{"formula": "hydroxylated α-cristobalite SiO2(101) (single silanols, 4.9 OH/nm²)", "case": "N atom (in C10H24N3W; bonded to 2 C and W) of the adsorbed product of the step O-H* + W(NtBu)2(NMe2)2 → O-W(NtBu)2(NMe2)* + HNMe2, adsorbed at an areal density of 0.61/nm²", "xc": "PBEsol ΔSCF on r2SCAN+rVV10 geometries", "remark": "not checked against measurements; the product may have lower forms", "core-level N 1s binding-energy shift (relative to N bonded to 2 C and W in gaseous W(NtBu)2(NMe2)2) [eV]": 0.75}
{"formula": "the first intermediate in the aqueous cleavage of the Sn-O bond of Sn(OH)3-OSn(OH)3 (a cluster model of SnO2) by H2O2 (keeping its O-O bond)", "case": "3 further explicit waters, etchant at 1 mol/L, a path on which the metal first binds the new group; at this point: with the bond whole and a new group other than water on the metal", "xc": "B3LYP-D4/C-PCM", "Sn–O distance to the leaving group [Å]": 2.119}
{"formula": "H3PO4-mediated hydrolysis of the Si–F bond on halogen-etched silicon in aqueous media (cluster model: Si(SiH3)3–F)", "case": "direct reaction in 1 M etchant without forming an adduct, 3 extra explicit solvent waters", "xc": "ωB97M-V/SMD//B3LYP-D4", "remark": "this method missed its lab check", "effective activation Gibbs energy at 25 °C (maximum rise above the lowest preceding minimum, reactants included) [kJ mol⁻¹]": 73.5, "log10 of the Eyring rate constant per bond (s⁻¹) at 25 °C and 1 M etchant": -0.1, "log k2 (Eyring, per bond, k2 in M⁻¹ s⁻¹, 25 °C, infinite dilution)": -0.1}
{"formula": "hydrogenated amorphous silicon carbonitride (SiCN:H) with 39% H (modelled as Si36N22C28H54)", "case": "reaction Si-N + H2S → Si-SH + H-N of one molecule with one Si-N bond, at one 1.73 Å bond picked as typical, with the attacked Si bonded to 2 N and 2 C, and the leaving N to 1 H and 2 Si at angles of 121° and 123° to the bond, with the molecule beside it, before it reacts", "xc": "r2SCAN+rVV10", "remark": "the glass is a bond-switching model", "Si···N separation of the attacked centre and the leaving atom [Å]": 1.72, "distance from the molecule-derived S to the attacked Si site [Å]": 4.70, "distance d(S–H) between the molecule's S and the H being transferred [Å]": 1.34, "N···H distance (leaving atom to transferred atom) [Å]": 3.42}